Calculated properties

ωB97M-V//PBE0-D3(BJ) predicts that the gas-phase reaction Ca(Me-amd)2 + H2O → Ca(OH)(Me-amd) + HMe-amd (Me-amd: N,N'-dimethylacetamidinato) (remark: not checked against measurements; the saddle lies below the separated products; the reactants first form a complex; the barrier from the reactants' complex may be much higher) has a Gibbs energy of activation at 298 K and 1 bar (one step, from separated reactants) of -22 kJ/mol, a Gibbs energy of activation at 500 K and 1 bar (one step, from separated reactants) of 6 kJ/mol and a Gibbs energy of activation at 700 K and 1 bar (one step, from separated reactants) of 34 kJ/mol.

ωB97M-V//PBE0-D3(BJ) gives the gas-phase reaction Y(Me-amd)3 + H2O → Y(OH)(Me-amd)2 + HMe-amd (Me-amd: N,N'-dimethylacetamidinato) (remark: not checked against measurements; the saddle lies below the separated products; the reactants first form a complex; the barrier from the reactants' complex may be much higher) a Gibbs energy of activation at 298 K and 1 bar (one step, from separated reactants) of -12 kJ/mol, a Gibbs energy of activation at 500 K and 1 bar (one step, from separated reactants) of 20 kJ/mol and a Gibbs energy of activation at 700 K and 1 bar (one step, from separated reactants) of 51 kJ/mol.

ωB97M-V//PBE0-D3(BJ) gives the gas-phase reaction Sc(OMe)3 + NH3 → Sc(NH2)(OMe)2 + MeOH (remark: not checked against measurements; the saddle lies below the separated products; the reactants first form a complex; the barrier from the reactants' complex may be much higher) a Gibbs energy of activation at 298 K and 1 bar (one step, from separated reactants) of 22 kJ/mol, a Gibbs energy of activation at 500 K and 1 bar (one step, from separated reactants) of 52 kJ/mol and a Gibbs energy of activation at 700 K and 1 bar (one step, from separated reactants) of 82 kJ/mol.